First-principles data

r2SCAN+rVV10 predicts that a free-standing (111) film of 5 cation layers cut from cubic P-43m ZrO2 (with 1 HF taken up on each face per 45 Å² cell) (remark: not checked against measurements; the film left that phase as it relaxed, and what it became depends on the search; sensitive to the arrangement of H; the k-mesh can miss a band edge) has an average ionization potential of the two surfaces of 7.62 eV, an EA (average of both surfaces) of 3.10 eV and a calculated band gap (counting any surface states) of 4.52 eV.
r2SCAN+rVV10 predicts that an unsupported 8-cation-layer (011) slab cleaved from ferroelectric o-HfO₂ (Pca21) (spontaneous polarization along c, positive termination takes up 1 OH⁻ and negative termination 1 H⁺, both per 37 Å²) (remark: the same calculation in HSE06 missed its lab check; sensitive to the arrangement of H; the k-mesh can miss a band edge) has a bulk-based ionization potential (IP) of the positive polar face of 7.50 eV and an ionisation potential from the bulk valence band maximum at the negatively polarised face of 6.18 eV.
r2SCAN+rVV10 predicts that a substrate-free Hf₀.₅Zr₀.₅O₂ film 8 cation layers thick, cut parallel to the (112) plane of the tetragonal P42/nmc crystal (indexed using lattice parameters 3.6, 3.6 and 5.2 Å, alternating planes of hafnium and zirconium, uptake of 3 NH₃ per 37 Å² cell on each face) (remark: the same calculation in HSE06 missed its lab check; it may have no barrier to the lower form; some molecules are loosely bound and turn easily; sensitive to the arrangement of H; only metastable; the k-mesh can miss a band edge) has an ionisation energy from the bulk band edge (mean of both faces) of 5.17 eV.